Calculations on CsK3S2 [P-4m2] with r2SCAN yield a volume of 37.0 Å³ per atom. With SevenNet-l3i5 (machine-learned potential), we obtain for ZnCuIr4Sn4 [C2/m] a bulk modulus of 135 GPa. With PBEsol, we obtain for CuAu-ordered CuInS2 (+1% biaxial strain in the (100) plane) an energy relative to the unstrained cell of 1.644 meV/atom and a mean in-plane stress, positive in tension of 1.272 GPa. With r2SCAN, we obtain for SnGe2STe2 [#156] (at 1 GPa) a change in volume of -3.153 %. Calculations on Be2Mg2STe3 [#25] with BLYP+D4 yield a hole mass (harmonic mean over directions) of 0.431 m_e, a shear modulus (Hill average) of 22.92 GPa, a Young's modulus (Hill average) of 60.07 GPa, a Poisson's ratio (Hill average) of 0.311 and a longitudinal speed of sound in a polycrystal of 4.528 km/s. Calculations on SrLaAu2Sb2 [#164] with LDA yield a density of states within about 0.2 eV of the Fermi level of 0.366 states/eV per atom. Calculations on Zn3Ir [#139] with PET-OMAD-S (machine-learned potential) yield a formation energy of -0.24 eV per atom. Calculations on Nb4Mo3Pt [#47] with r2SCAN yield a lowest optical phonon at the zone centre (negative if imaginary) of 89.47 cm⁻¹. Calculations on RbCl [#194] with LMBJ yield a calculated band gap of 8.26 eV. When RbCl (rocksalt, Fm-3m) is measured, the band gap is 8.2 eV (80 K, direct, Γ15(3/2)-Γ1 interband threshold, optical absorption). Calculations on BaSbAs [#156] with SevenNet-l3i5 (machine-learned potential) (remark: doubtful) yield a formation energy of -0.68 eV per atom. With SOGGA, we obtain for LaYBi2 [#12] a density of states within about 0.4 eV of the Fermi level of 0.196 states/eV per atom. Calculations on Cd4HgSeTe4 [#82] (+1.2% uniaxial strain along [110]) with r2SCAN yield a calculated band gap of 0.75 eV. Calculations on Ti2Mo2C3 [#12] (+2.25% biaxial strain in the (001) plane) with HSE06 (remark: without LO-TO splitting) yield a highest zone-center phonon frequency of 741 cm⁻¹. With optB88-vdW, we obtain for Nb2Pt [#140] (on the lattice of Nb2Co) a density of states within about 0.2 eV of the Fermi level of 0.976 states/eV per atom. With r2SCAN, we obtain for ScAuO3 [Cmmm] a calculated band gap of 1.00 eV. With HSE06+D3(BJ), we obtain for YFClI [R3m] an elastic constant C33 of 35.56 GPa, an elastic constant C44 of 9.12 GPa and a Poisson's ratio (Hill average) of 0.284. Calculations on CsKPtC2 [#156] with HSE06 yield a volume of 27.2 Å³ per atom. Calculations on NbCuB [#189] with MS1 yield a density of states within about 0.2 eV of the Fermi level of 0.434 states/eV per atom. With PET-OMat-S (machine-learned potential), we obtain for BeCd2Te3 [#9] a formation energy of -0.41 eV per atom. Calculations on MnO [#186] (on the lattice of CdO) with SCAN yield a net magnetic moment of 2.50 μB per atom. With N12, we obtain for Ag2CdVTe4 [#121] a density of states within about 0.2 eV of the Fermi level of 0.392 states/eV per atom, a spin polarisation near the Fermi level of 97.40 % and a largest spin moment on one atom of 1.095 μB. Calculations on TaRh2 [#65] (+0.8% biaxial strain in the (001) plane) with r2SCAN yield a volume of 15.0 Å³ per atom. With PET-OMAD-S (machine-learned potential), we obtain for SrCa2P2 [#164] (remark: without LO-TO splitting) a highest zone-center phonon frequency of 262 cm⁻¹. Calculations on YGaN2 [#115] with r2SCAN yield a mean electron effective mass of 0.23 electron masses.